{"formula": "the 180° domain wall on (010) in polar orthorhombic (Pca21) Hf0.857Y0.071Nb0.071O2", "case": "with the tetragonal pattern reversed and the polar layers in register, which is locally Pbca, one random arrangement of 168 sites", "xc": "LDA on r2SCAN+rVV10 geometries", "remark": "not checked against measurements", "domain wall energy [mJ/m²]": -45, "average one-step migration barrier of a flat domain wall, O moving across the cation plane [mJ/m²]": 281}
{"formula": "180° wall with an (100) wall plane in the polar o-phase (Pca2_1) of Hf0.5Zr0.5O2", "case": "with the tetragonal pattern kept and the polar layers shifted by half a cell, cations ordered in planes that alternate along c", "xc": "LDA on r2SCAN+rVV10 geometries", "remark": "not checked against measurements; the functionals may have ended in unlike forms of the wall", "domain wall energy [mJ/m²]": 471.7}